Relaxed structures from a DFT study of the reaction O-AlH2(NEtMe2)* + H2O → O-AlH(OH)(NEtMe2)* + H2 (co-reactant's ligand exchange; following O-H* + AlH3(NEtMe2) → O-AlH2(NEtMe2)* + H2; the grafted Al is bonded to one O of the surface) on α-cristobalite SiO2(101) with 4.9 single silanols per nm²

They can include metastable forms, forms that only their symmetry keeps from distorting, and reference structures, such as a clean host or a free molecule. Many lattices were held, and may come from another functional. Learned potentials proposed many of the starting structures, and made any amorphous part.

A slab (1 Al, 4 C, 30 H, 1 N, 65 O and 32 Si atoms), relaxed in r2SCAN+rVV10 with the first 40 atoms held:
133
Lattice="12.8567 0 0 -2.0524 12.6918 0 0 0 27.5" pbc="T T F"
H 7.08 2.814 6
H 3.353 5.987 6
H -0.375 9.16 6
H 8.755 12.333 6
H 1.73 0.184 6.474
H 10.859 3.357 6.474
H 7.132 6.53 6.474
H 3.405 9.703 6.474
O 5.86 1.102 7.332
O 2.133 4.275 7.332
O 11.262 7.448 7.332
O 7.535 10.621 7.332
Si 6.589 2.542 7.355
Si 2.862 5.715 7.355
Si -0.866 8.888 7.355
Si 8.264 12.061 7.355
Si 2.254 0.295 7.843
O 9.267 0.518 7.773
Si 11.383 3.467 7.843
O 5.539 3.691 7.773
Si 7.656 6.64 7.843
O 1.812 6.864 7.773
Si 3.929 9.813 7.843
O 10.941 10.037 7.773
O 0 2.816 7.898
O 9.129 5.989 7.898
O 5.402 9.162 7.898
O 1.675 12.335 7.898
Si 5.232 0.017 8.345
O 2.383 1.84 8.29
Si 1.505 3.19 8.345
O 11.512 5.013 8.29
Si 10.634 6.363 8.345
O 7.785 8.186 8.29
Si 6.907 9.536 8.345
O 4.058 11.358 8.29
O 7.806 2.577 8.414
O 4.078 5.75 8.414
O 0.351 8.923 8.414
O 9.481 12.096 8.414
Si 1.643 8.061 8.843
Si 9.107 1.72 8.857
O 10.408 2.676 8.864
Si 5.378 4.892 8.855
O 6.68 5.851 8.865
O 2.954 9.01 8.869
Si 10.786 11.239 8.852
O -0.774 12.199 8.866
O 5.251 0.697 9.805
O 1.544 3.832 9.824
O 10.661 7.019 9.82
O 6.89 10.14 9.847
O 1.361 7.431 10.299
O 8.95 1.152 10.367
O 5.201 4.316 10.354
O 10.632 10.657 10.356
O 0.12 2.137 11.227
O 9.242 5.336 11.23
O 1.851 11.651 11.192
Si 4.608 0.414 11.254
Si 0.894 3.561 11.267
Si 10.029 6.749 11.273
Si 6.309 9.938 11.339
O 5.54 8.526 11.453
O 3.553 1.577 11.633
O -0.145 4.747 11.618
O 9.008 7.943 11.661
O 5.306 11.149 11.71
O 3.417 6.931 11.84
Si 1.958 7.614 11.789
Si 9.447 1.369 11.897
Si 5.688 4.512 11.888
Si -1.672 10.859 11.869
O 7.172 3.91 12.107
O 2.143 9.173 12.129
O -0.2 10.254 12.096
O 10.916 0.747 12.153
O 5.803 0.504 12.341
O 9.566 2.936 12.275
O 5.793 6.067 12.307
Si 1.38 10.585 12.336
O -1.6 12.423 12.265
Si 12.472 1.106 12.376
O 2.045 3.579 12.402
Si 8.709 4.303 12.367
O 11.203 6.766 12.386
Si 4.863 7.391 12.404
O 7.55 10.011 12.385
Si -0.341 5.891 12.747
Si 3.369 2.72 12.775
O 4.659 3.692 12.828
O 0.946 6.867 12.818
Si 8.849 9.123 12.752
O 10.152 10.069 12.843
Si 5.042 12.342 12.774
O 8.398 0.603 12.864
O -0.133 1.785 13.841
O 8.909 5.014 13.826
O 1.737 11.18 13.755
O 4.665 7.885 13.92
H 0.795 1.802 14.126
O 3.015 2.07 14.219
H 9.815 4.99 14.169
O -0.688 5.203 14.186
O 8.56 8.482 14.238
O 4.626 11.743 14.239
H -0.325 4.322 14.342
H 8.582 7.517 14.291
H 5.225 8.556 14.353
H 3.655 1.469 14.658
H 5.229 11.092 14.652
H -0.252 9.964 14.912
H -0.383 12.236 14.934
H 7.12 9.342 15.02
O 6.234 9.706 15.227
H 1.875 8.71 15.265
Al 2.547 11.528 15.255
H 4.596 0.427 15.552
H 0.466 7.74 15.688
C 0.132 9.831 15.926
C 1.045 8.623 15.969
C -0.22 12.195 16.012
H 3.428 10.521 16.136
H 6.072 9.556 16.165
N 0.76 11.131 16.312
H 2.221 0.465 16.35
H -1.173 11.991 16.516
H -0.738 9.68 16.584
H 1.461 8.444 16.963
C 1.06 11.156 17.753
H 1.769 10.367 17.996
H 1.514 12.118 18.003
H 0.144 11.026 18.344

A slab (1 Al, 4 C, 30 H, 1 N, 65 O and 32 Si atoms), relaxed in r2SCAN+rVV10 with the first 40 atoms held:
133
Lattice="12.8567 0 0 -2.0524 12.6918 0 0 0 27.5" pbc="T T F"
H 7.08 2.814 6
H 3.353 5.987 6
H -0.375 9.16 6
H 8.755 12.333 6
H 1.73 0.184 6.474
H 10.859 3.357 6.474
H 7.132 6.53 6.474
H 3.405 9.703 6.474
O 5.86 1.102 7.332
O 2.133 4.275 7.332
O 11.262 7.448 7.332
O 7.535 10.621 7.332
Si 6.589 2.542 7.355
Si 2.862 5.715 7.355
Si -0.866 8.888 7.355
Si 8.264 12.061 7.355
Si 2.254 0.295 7.843
O 9.267 0.518 7.773
Si 11.383 3.467 7.843
O 5.539 3.691 7.773
Si 7.656 6.64 7.843
O 1.812 6.864 7.773
Si 3.929 9.813 7.843
O 10.941 10.037 7.773
O 0 2.816 7.898
O 9.129 5.989 7.898
O 5.402 9.162 7.898
O 1.675 12.335 7.898
Si 5.232 0.017 8.345
O 2.383 1.84 8.29
Si 1.505 3.19 8.345
O 11.512 5.013 8.29
Si 10.634 6.363 8.345
O 7.785 8.186 8.29
Si 6.907 9.536 8.345
O 4.058 11.358 8.29
O 7.806 2.577 8.414
O 4.078 5.75 8.414
O 0.351 8.923 8.414
O 9.481 12.096 8.414
Si 1.644 8.063 8.841
Si 9.106 1.719 8.858
O 10.408 2.675 8.864
Si 5.379 4.894 8.855
O 6.681 5.85 8.865
O 2.955 9.011 8.87
Si 10.784 11.238 8.852
O -0.774 12.197 8.865
O 5.253 0.688 9.809
O 1.547 3.82 9.83
O 10.655 7.012 9.823
O 6.903 10.152 9.839
O 1.369 7.447 10.306
O 8.94 1.147 10.364
O 5.195 4.339 10.361
O 10.62 10.655 10.352
O 0.124 2.109 11.222
O 9.259 5.306 11.233
O 1.843 11.625 11.172
Si 4.607 0.386 11.254
Si 0.896 3.533 11.272
Si 10.026 6.732 11.277
Si 6.305 9.918 11.319
O 5.527 8.499 11.36
O 3.555 1.551 11.637
O -0.143 4.719 11.624
O 8.994 7.91 11.673
O 5.285 11.112 11.694
Si 1.948 7.613 11.801
Si 9.435 1.342 11.898
Si 5.686 4.51 11.896
O 3.417 6.95 11.876
Si -1.695 10.838 11.87
O 10.909 0.726 12.137
O 7.169 3.908 12.099
O -0.217 10.229 12.078
O 2.136 9.166 12.189
O 5.795 0.459 12.348
O 9.548 2.906 12.293
Si 1.352 10.584 12.331
O -1.61 12.399 12.28
Si 12.462 1.084 12.373
O 2.045 3.543 12.411
Si 8.709 4.283 12.372
O 5.787 6.061 12.35
O 11.209 6.748 12.382
Si 4.889 7.401 12.373
O 7.528 9.972 12.38
Si -0.344 5.865 12.748
Si 3.376 2.693 12.778
O 4.657 3.679 12.825
O 0.945 6.842 12.817
Si 8.827 9.09 12.77
O 10.129 10.044 12.836
Si 5.036 12.295 12.777
O 8.392 0.558 12.856
O 1.693 11.218 13.738
O -0.158 1.777 13.834
O 8.89 4.995 13.83
O 4.89 7.966 13.898
H 0.761 1.775 14.142
H 4.336 8.731 14.099
O 3.047 2.044 14.229
H 9.79 4.992 14.185
O -0.686 5.18 14.189
O 4.63 11.665 14.226
H -0.355 4.285 14.331
H 8.475 7.51 14.313
O 8.55 8.471 14.255
H 3.693 1.45 14.655
H 5.31 11.11 14.709
H -0.328 10.048 14.917
H 6.963 9.546 15.05
H -0.313 12.316 15.079
H 1.67 8.587 15.185
Al 2.578 11.422 15.224
O 6.337 10.123 15.521
H 0.183 7.738 15.602
H 4.71 0.284 15.654
C 0.848 8.551 15.902
C 0.056 9.841 15.919
H 3.388 10.206 15.902
H 5.75 9.521 15.992
C -0.1 12.211 16.145
N 0.808 11.062 16.341
H 2.43 0.43 16.506
H -0.815 9.746 16.584
H -1.041 12.052 16.688
H 1.261 8.296 16.881
C 1.172 10.982 17.765
H 1.847 10.143 17.928
H 1.688 11.901 18.051
H 0.277 10.862 18.39

A slab (1 Al, 4 C, 30 H, 1 N, 65 O and 32 Si atoms), relaxed in r2SCAN+rVV10 with the first 40 atoms held:
133
Lattice="12.8567 0 0 -2.0524 12.6918 0 0 0 27.5" pbc="T T F"
H 7.08 2.814 6
H 3.353 5.987 6
H -0.375 9.16 6
H 8.755 12.333 6
H 1.73 0.184 6.474
H 10.859 3.357 6.474
H 7.132 6.53 6.474
H 3.405 9.703 6.474
O 5.86 1.102 7.332
O 2.133 4.275 7.332
O 11.262 7.448 7.332
O 7.535 10.621 7.332
Si 6.589 2.542 7.355
Si 2.862 5.715 7.355
Si -0.866 8.888 7.355
Si 8.264 12.061 7.355
Si 2.254 0.295 7.843
O 9.267 0.518 7.773
Si 11.383 3.467 7.843
O 5.539 3.691 7.773
Si 7.656 6.64 7.843
O 1.812 6.864 7.773
Si 3.929 9.813 7.843
O 10.941 10.037 7.773
O 0 2.816 7.898
O 9.129 5.989 7.898
O 5.402 9.162 7.898
O 1.675 12.335 7.898
Si 5.232 0.017 8.345
O 2.383 1.84 8.29
Si 1.505 3.19 8.345
O 11.512 5.013 8.29
Si 10.634 6.363 8.345
O 7.785 8.186 8.29
Si 6.907 9.536 8.345
O 4.058 11.358 8.29
O 7.806 2.577 8.414
O 4.078 5.75 8.414
O 0.351 8.923 8.414
O 9.481 12.096 8.414
Si 9.111 1.724 8.842
Si 10.779 11.238 8.848
O 10.409 2.681 8.863
Si 5.378 4.892 8.853
O 6.679 5.85 8.865
Si 1.648 8.063 8.855
O 2.955 9.016 8.867
O -0.773 12.191 8.866
O 1.542 3.849 9.817
O 10.682 7.028 9.81
O 6.889 10.164 9.839
O 5.239 0.594 9.856
O 8.959 1.153 10.344
O 5.203 4.3 10.348
O 1.435 7.465 10.339
O 10.541 10.66 10.333
O 0.177 2.126 11.221
O 9.174 5.385 11.176
Si 9.993 6.78 11.238
Si 4.608 0.377 11.329
Si 0.898 3.576 11.264
O 5.443 8.553 11.328
Si 6.261 9.95 11.309
O 1.768 11.669 11.418
O 3.613 1.617 11.634
O -0.169 4.737 11.615
O 8.98 7.989 11.569
O 5.29 11.188 11.692
Si 9.489 1.435 11.846
Si 11.088 10.828 11.846
Si 5.694 4.519 11.878
Si 1.919 7.657 11.875
O -0.318 10.157 11.989
O 10.937 0.786 12.118
O 7.174 3.916 12.122
O 3.391 7.012 12.068
O 9.612 3.006 12.188
O 5.809 6.094 12.226
O -1.62 12.39 12.249
Si 8.714 4.341 12.33
O 2.06 9.206 12.272
O 5.802 0.454 12.431
Si 12.499 1.1 12.362
O 2.065 3.623 12.385
O 11.141 6.756 12.377
Si 4.912 7.43 12.373
O 7.444 9.954 12.41
Si 1.187 10.566 12.479
Si -0.403 5.881 12.743
Si 8.763 9.083 12.743
O 8.418 0.722 12.82
Si 3.377 2.753 12.762
O 4.657 3.742 12.847
O 0.879 6.855 12.824
O 10.026 10.087 12.823
Si 5.129 12.383 12.768
O -0.121 1.78 13.826
O 8.947 5.036 13.79
O 5.018 8.007 13.898
O 1.249 11.083 13.971
H 0.798 1.786 14.137
H 9.86 5.002 14.119
O 2.996 2.065 14.191
O -0.796 5.177 14.161
H 8.706 7.398 14.217
O 8.46 8.33 14.156
H 5.906 8.146 14.251
O 5.072 11.759 14.281
H -0.384 4.329 14.365
H 3.463 1.265 14.46
H -1.148 9.624 14.604
H -0.95 12.079 14.753
H 3.711 9.095 14.854
H 4.058 10.618 14.931
H 5.597 12.221 14.941
O 3.455 9.928 15.282
Al 1.556 10.394 15.601
H 10.784 7.678 15.675
C -1.431 9.706 15.657
H 10.411 10.13 15.682
H 1.332 8.814 15.79
C -0.912 12.041 15.842
H 1.872 0.078 16.199
H -1.902 12.291 16.247
H -0.449 7.898 16.336
C 11.409 8.329 16.293
N -0.495 10.697 16.265
H 2.003 11.58 16.6
H 10.975 8.341 17.295
C -0.509 10.632 17.731
H -0.096 9.68 18.065
H -1.529 10.742 18.124
H 0.118 11.436 18.119

A slab (1 Al, 4 C, 30 H, 1 N, 65 O and 32 Si atoms), relaxed in r2SCAN+rVV10 with the first 40 atoms held:
133
Lattice="12.8567 0 0 -2.0524 12.6918 0 0 0 27.5" pbc="T T F"
H 7.08 2.814 6
H 3.353 5.987 6
H -0.375 9.16 6
H 8.755 12.333 6
H 1.73 0.184 6.474
H 10.859 3.357 6.474
H 7.132 6.53 6.474
H 3.405 9.703 6.474
O 5.86 1.102 7.332
O 2.133 4.275 7.332
O 11.262 7.448 7.332
O 7.535 10.621 7.332
Si 6.589 2.542 7.355
Si 2.862 5.715 7.355
Si -0.866 8.888 7.355
Si 8.264 12.061 7.355
Si 2.254 0.294 7.843
O 9.266 0.518 7.774
Si 11.383 3.467 7.843
O 5.539 3.691 7.774
Si 7.656 6.64 7.843
O 1.812 6.864 7.774
Si 3.929 9.813 7.843
O 10.942 10.037 7.774
O 0 2.816 7.898
O 9.129 5.989 7.898
O 5.402 9.162 7.898
O 1.675 12.335 7.898
Si 5.232 0.017 8.345
O 2.383 1.84 8.29
Si 1.505 3.19 8.345
O 11.512 5.013 8.29
Si 10.634 6.363 8.345
O 7.785 8.186 8.29
Si 6.907 9.536 8.345
O 4.058 11.358 8.29
O 7.806 2.577 8.414
O 4.078 5.75 8.414
O 0.351 8.923 8.414
O 9.48 12.096 8.414
Si 10.779 11.241 8.84
Si 9.108 1.718 8.854
O 10.407 2.679 8.866
Si 5.376 4.891 8.852
O 6.682 5.844 8.869
Si 1.648 8.064 8.851
O 2.955 9.015 8.868
O -0.773 12.194 8.867
O 5.257 0.659 9.829
O 1.552 3.851 9.812
O 10.637 6.998 9.834
O 6.945 10.147 9.841
O 5.174 4.305 10.347
O 1.42 7.47 10.335
O 10.556 10.656 10.323
O 8.951 1.132 10.353
O 0.148 2.121 11.186
O 1.876 11.606 11.241
Si 4.66 0.356 11.299
Si 0.907 3.55 11.25
O 9.252 5.326 11.298
Si 10.03 6.752 11.306
O 5.546 8.464 11.286
Si 6.335 9.88 11.312
O -0.142 4.719 11.62
O 3.608 1.52 11.701
O 9.021 7.935 11.725
O 5.309 11.072 11.677
Si 1.974 7.632 11.847
Si -1.709 10.845 11.813
Si 9.462 1.32 11.88
Si 5.682 4.469 11.873
O -0.25 10.178 11.93
O 3.449 6.99 11.964
O 10.945 0.72 12.11
O 7.162 3.842 12.06
O -1.56 12.407 12.213
Si 12.499 1.084 12.331
O 9.572 2.891 12.261
O 5.822 6.023 12.297
O 2.105 9.178 12.276
Si 1.274 10.57 12.342
O 5.853 0.403 12.389
O 2.073 3.564 12.365
Si 8.692 4.234 12.351
O 11.229 6.753 12.392
Si 4.961 7.396 12.357
O 7.508 9.905 12.426
O 8.432 0.541 12.844
Si 3.373 2.695 12.79
O 4.665 3.672 12.848
Si -0.33 5.861 12.75
O 0.967 6.822 12.832
Si 8.861 9.112 12.842
O 10.131 10.114 12.827
Si 5.107 12.227 12.798
O -0.108 1.766 13.796
O 5.076 8.042 13.843
O 1.364 11.219 13.784
O 8.792 4.86 13.871
H 0.826 1.823 14.063
O 2.937 2.111 14.241
H 9.691 5.047 14.179
O -0.683 5.166 14.186
H -0.357 4.267 14.318
O 4.865 11.591 14.267
H 5.65 7.535 14.444
O 8.817 8.565 14.355
H 4.895 10.632 14.362
H -0.829 9.832 14.65
H 3.452 1.43 14.719
H 7.564 5.884 14.691
H 8.133 7.936 14.651
H -1.061 12.099 14.765
O 7.068 6.587 15.166
H 1.202 8.557 15.349
H -0.265 7.589 15.493
Al 1.75 11.409 15.451
C -0.629 9.673 15.711
H 3.926 0.282 15.831
C 0.259 8.461 15.891
C -1.008 12.04 15.852
H 7.072 6.332 16.093
H 1.4 0.301 16.248
H 11.253 9.522 16.197
H 2.748 10.398 16.159
N -0.065 10.961 16.234
H 10.849 11.825 16.248
H 0.487 8.255 16.94
C 0.055 10.924 17.706
H 0.765 10.152 17.998
H 0.424 11.891 18.056
H -0.921 10.723 18.162

A slab (1 Al, 4 C, 28 H, 1 N, 64 O and 32 Si atoms), relaxed in r2SCAN+rVV10 with the first 40 atoms held:
130
Lattice="12.8567 0 0 -2.0524 12.6918 0 0 0 27.5" pbc="T T F"
H 7.08 2.814 6
H 3.353 5.987 6
H -0.375 9.16 6
H 8.755 12.333 6
H 1.73 0.184 6.474
H 10.859 3.357 6.474
H 7.132 6.53 6.474
H 3.405 9.703 6.474
O 5.86 1.102 7.332
O 2.133 4.275 7.332
O 11.262 7.448 7.332
O 7.535 10.621 7.332
Si 6.589 2.542 7.355
Si 2.862 5.715 7.355
Si -0.866 8.888 7.355
Si 8.264 12.061 7.355
Si 2.254 0.295 7.843
O 9.267 0.518 7.773
Si 11.383 3.467 7.843
O 5.539 3.691 7.773
Si 7.656 6.64 7.843
O 1.812 6.864 7.773
Si 3.929 9.813 7.843
O 10.941 10.037 7.773
O 0 2.816 7.898
O 9.129 5.989 7.898
O 5.402 9.162 7.898
O 1.675 12.335 7.898
Si 5.232 0.017 8.345
O 2.383 1.84 8.29
Si 1.505 3.19 8.345
O 11.512 5.013 8.29
Si 10.634 6.363 8.345
O 7.785 8.186 8.29
Si 6.907 9.536 8.345
O 4.058 11.358 8.29
O 7.806 2.577 8.414
O 4.078 5.75 8.414
O 0.351 8.923 8.414
O 9.481 12.096 8.414
Si 10.777 11.238 8.847
Si 9.108 1.72 8.854
O 10.409 2.678 8.864
Si 5.377 4.892 8.855
O 6.682 5.846 8.865
Si 1.649 8.064 8.852
O 2.955 9.017 8.867
O -0.774 12.19 8.868
O 5.241 0.648 9.834
O 1.53 3.841 9.817
O 10.681 7.008 9.821
O 6.925 10.164 9.833
O 1.441 7.474 10.341
O 10.533 10.661 10.336
O 8.947 1.152 10.359
O 5.185 4.323 10.357
O 0.137 2.115 11.224
O 9.224 5.319 11.199
O 1.774 11.649 11.245
Si 4.608 0.376 11.297
Si 0.881 3.557 11.258
Si 10.006 6.736 11.252
O 5.495 8.491 11.26
Si 6.281 9.909 11.288
O -0.173 4.73 11.614
O 8.979 7.932 11.59
O 3.589 1.575 11.677
O 5.272 11.112 11.654
Si 9.425 1.364 11.895
Si 5.673 4.517 11.892
Si 1.932 7.67 11.872
Si 11.071 10.825 11.85
O -0.32 10.18 11.992
O 7.154 3.913 12.111
O 3.405 7.047 12.08
O 10.901 0.759 12.155
O 9.542 2.931 12.279
O 5.788 6.079 12.293
O 2.049 9.224 12.275
O -1.655 12.381 12.279
O 5.785 0.391 12.404
Si 12.46 1.095 12.373
O 2.049 3.603 12.371
Si 8.695 4.301 12.353
O 11.158 6.745 12.391
Si 4.936 7.45 12.376
O 7.456 9.909 12.403
Si 1.206 10.607 12.359
Si -0.381 5.874 12.742
O 8.371 0.592 12.837
Si 3.356 2.737 12.784
O 4.643 3.716 12.849
O 0.894 6.863 12.823
Si 8.773 9.042 12.753
O 10.049 10.04 12.838
Si 5.071 12.255 12.793
O -0.126 1.784 13.831
O 8.907 5.035 13.801
O 5.066 8.135 13.849
O 1.323 11.259 13.798
H 0.813 1.851 14.081
O 2.919 2.132 14.226
H 9.807 4.98 14.154
O -0.725 5.177 14.178
H 8.674 7.346 14.2
H 5.957 8.193 14.218
O 8.502 8.298 14.177
H -0.365 4.295 14.33
H 4.66 10.683 14.348
O 4.916 11.608 14.268
H 3.452 1.474 14.716
H -0.886 9.942 14.725
H -1.048 12.211 14.844
H 1.171 8.656 15.315
H -0.287 7.686 15.508
Al 1.745 11.476 15.454
H 3.95 0.348 15.812
C -0.639 9.769 15.775
C 0.254 8.552 15.897
C -0.982 12.142 15.93
H 2.776 10.464 16.115
H 1.443 0.394 16.329
H 11.27 9.614 16.308
N -0.046 11.048 16.288
H 10.879 11.937 16.338
H 0.527 8.329 16.93
C 0.109 11.003 17.757
H 0.8 10.207 18.032
H 0.518 11.955 18.099
H -0.861 10.833 18.237

A slab (1 Al, 4 C, 28 H, 1 N, 64 O and 32 Si atoms), relaxed in r2SCAN+rVV10 with the first 40 atoms held:
130
Lattice="12.8567 0 0 -2.0524 12.6918 0 0 0 27.5" pbc="T T F"
H 7.08 2.814 6
H 3.353 5.987 6
H -0.375 9.16 6
H 8.755 12.333 6
H 1.73 0.184 6.474
H 10.859 3.357 6.474
H 7.132 6.53 6.474
H 3.405 9.703 6.474
O 5.86 1.102 7.332
O 2.133 4.275 7.332
O 11.262 7.448 7.332
O 7.535 10.621 7.332
Si 6.589 2.542 7.355
Si 2.862 5.715 7.355
Si -0.866 8.888 7.355
Si 8.264 12.061 7.355
Si 2.254 0.294 7.843
O 9.266 0.518 7.774
Si 11.383 3.467 7.843
O 5.539 3.691 7.774
Si 7.656 6.64 7.843
O 1.812 6.864 7.774
Si 3.929 9.813 7.843
O 10.942 10.037 7.774
O 0 2.816 7.898
O 9.129 5.989 7.898
O 5.402 9.162 7.898
O 1.675 12.335 7.898
Si 5.232 0.017 8.345
O 2.383 1.84 8.29
Si 1.505 3.19 8.345
O 11.512 5.013 8.29
Si 10.634 6.363 8.345
O 7.785 8.186 8.29
Si 6.907 9.536 8.345
O 4.058 11.358 8.29
O 7.806 2.577 8.414
O 4.078 5.75 8.414
O 0.351 8.923 8.414
O 9.48 12.096 8.414
Si 1.649 8.065 8.849
Si 10.777 11.239 8.841
Si 9.105 1.717 8.853
O 10.409 2.673 8.867
Si 5.379 4.894 8.853
O 6.682 5.849 8.866
O 2.954 9.018 8.867
O -0.775 12.192 8.869
O 5.255 0.657 9.829
O 1.54 3.804 9.838
O 10.662 7.002 9.828
O 6.951 10.165 9.83
O 8.913 1.127 10.345
O 1.436 7.48 10.34
O 10.539 10.645 10.32
O 5.196 4.334 10.356
Si 4.64 0.385 11.297
O 0.121 2.143 11.304
Si 0.927 3.548 11.305
O 9.323 5.279 11.271
Si 10.047 6.725 11.291
O 5.531 8.485 11.263
Si 6.332 9.892 11.29
O 1.828 11.649 11.251
O 3.613 1.57 11.686
O -0.089 4.754 11.661
O 8.999 7.893 11.67
O 5.313 11.084 11.665
Si 1.986 7.67 11.849
Si -1.73 10.804 11.813
Si 9.45 1.297 11.864
Si 5.729 4.514 11.877
O -0.264 10.145 11.907
O 10.923 0.649 12.029
O 7.205 3.885 12.045
O 3.451 7.015 12.002
O -1.589 12.359 12.238
O 9.584 2.855 12.265
O 5.835 6.069 12.31
O 2.122 9.224 12.26
Si 1.243 10.588 12.331
O 5.832 0.402 12.391
Si 12.458 1.03 12.355
O 2.097 3.559 12.417
Si 8.743 4.232 12.372
O 11.236 6.774 12.39
Si 4.973 7.43 12.363
O 7.504 9.888 12.404
O 8.428 0.518 12.847
Si 3.438 2.73 12.811
O 4.71 3.719 12.841
Si -0.313 5.908 12.77
O 0.963 6.901 12.849
Si 8.836 9.055 12.793
O 10.119 10.041 12.821
Si 5.088 12.23 12.782
O -0.179 1.654 13.85
O 1.307 11.209 13.789
O 8.864 4.873 13.86
O 5.145 8.048 13.859
H 4.973 8.988 13.996
H 9.757 5.033 14.191
O -0.645 5.25 14.225
O 4.853 11.466 14.202
O 3.308 2.123 14.307
O 8.74 8.452 14.293
H -0.236 4.4 14.421
H 0.122 1.029 14.522
H 2.494 1.658 14.537
H 8.033 7.821 14.461
H -0.175 8.978 14.491
H 4.186 11.831 14.796
H 1.708 7.998 15.033
H -1.543 9.964 15.033
H 2.669 9.479 15.174
H 1.686 0.032 15.406
C -0.73 9.317 15.364
Al 0.906 11.716 15.377
C 2.203 8.668 15.739
H -1.156 8.45 15.882
H 2.999 8.1 16.225
N 0.162 10.072 16.28
H 2.172 12.075 16.281
C 1.258 9.191 16.8
H -1.472 11.138 17.09
H 0.779 8.359 17.335
C -0.636 10.533 17.44
H 1.806 9.79 17.532
H -1.02 9.671 17.997
H -0.006 11.135 18.099

A slab (1 Al, 4 C, 28 H, 1 N, 64 O and 32 Si atoms), relaxed in r2SCAN+rVV10 with the first 40 atoms held:
130
Lattice="12.8567 0 0 -2.0524 12.6918 0 0 0 27.5" pbc="T T F"
H 7.08 2.814 6
H 3.353 5.987 6
H -0.375 9.16 6
H 8.755 12.333 6
H 1.73 0.184 6.474
H 10.859 3.357 6.474
H 7.132 6.53 6.474
H 3.405 9.703 6.474
O 5.86 1.102 7.332
O 2.133 4.275 7.332
O 11.262 7.448 7.332
O 7.535 10.621 7.332
Si 6.589 2.542 7.355
Si 2.862 5.715 7.355
Si -0.866 8.888 7.355
Si 8.264 12.061 7.355
Si 2.254 0.294 7.843
O 9.266 0.518 7.774
Si 11.383 3.467 7.843
O 5.539 3.691 7.774
Si 7.656 6.64 7.843
O 1.812 6.864 7.774
Si 3.929 9.813 7.843
O 10.942 10.037 7.774
O 0 2.816 7.898
O 9.129 5.989 7.898
O 5.402 9.162 7.898
O 1.675 12.335 7.898
Si 5.232 0.017 8.345
O 2.383 1.84 8.29
Si 1.505 3.19 8.345
O 11.512 5.013 8.29
Si 10.634 6.363 8.345
O 7.785 8.186 8.29
Si 6.907 9.536 8.345
O 4.058 11.358 8.29
O 7.806 2.577 8.414
O 4.078 5.75 8.414
O 0.351 8.923 8.414
O 9.48 12.096 8.414
Si 1.646 8.064 8.848
Si 10.778 11.24 8.844
Si 9.108 1.719 8.856
O 10.409 2.677 8.865
Si 5.377 4.893 8.857
O 6.681 5.847 8.868
O 2.955 9.013 8.869
O -0.773 12.191 8.868
O 5.253 0.653 9.831
O 1.55 3.845 9.815
O 10.666 7.002 9.826
O 6.939 10.144 9.842
O 1.404 7.465 10.328
O 10.545 10.664 10.331
O 8.947 1.144 10.358
O 5.18 4.337 10.365
O 0.154 2.106 11.192
O 9.244 5.314 11.237
O 1.853 11.61 11.245
Si 4.646 0.356 11.299
Si 0.902 3.542 11.252
Si 10.025 6.732 11.277
O 5.54 8.472 11.306
Si 6.332 9.889 11.315
O -0.153 4.708 11.617
O 9.009 7.928 11.649
O 3.599 1.527 11.693
O 5.313 11.085 11.677
Si 1.938 7.631 11.843
Si -1.737 10.838 11.83
Si 9.446 1.345 11.889
Si 5.676 4.495 11.9
O -0.274 10.178 11.944
O 3.411 6.98 11.973
O 10.928 0.741 12.122
O 7.16 3.894 12.089
Si 12.483 1.088 12.345
O 9.553 2.911 12.277
O 2.08 9.177 12.269
Si 1.252 10.571 12.345
O -1.599 12.394 12.251
O 5.835 0.4 12.394
O 2.066 3.566 12.37
Si 8.699 4.278 12.366
O 5.77 6.047 12.361
O 11.2 6.733 12.39
Si 4.916 7.42 12.358
O 7.509 9.896 12.424
Si -0.355 5.847 12.749
O 8.414 0.558 12.846
Si 3.368 2.696 12.79
O 0.932 6.826 12.83
Si 8.848 9.065 12.798
O 10.107 10.08 12.837
Si 5.098 12.238 12.799
O 4.657 3.674 12.853
O -0.118 1.786 13.802
O 8.853 4.971 13.834
O 5.007 8.18 13.802
O 1.35 11.21 13.789
H 0.815 1.837 14.071
O 2.935 2.099 14.237
H 9.756 5.029 14.177
O -0.683 5.146 14.186
H -0.4 4.228 14.289
H 8.39 7.512 14.324
O 8.764 8.398 14.273
H 4.943 10.632 14.346
O 4.852 11.588 14.262
H 4.673 7.721 14.577
H 3.462 1.428 14.715
H -0.866 9.876 14.677
H -1.04 12.147 14.804
H 1.149 8.561 15.329
H -0.331 7.616 15.499
Al 1.76 11.4 15.45
C -0.651 9.707 15.734
H 3.965 0.269 15.825
C 0.216 8.476 15.891
C -0.983 12.078 15.891
H 2.748 10.359 16.136
H 11.239 9.569 16.237
H 1.443 0.329 16.293
N -0.054 10.98 16.255
H 10.874 11.875 16.29
H 0.46 8.261 16.934
C 0.083 10.934 17.725
H 0.784 10.15 18.008
H 0.472 11.893 18.075
H -0.89 10.748 18.193
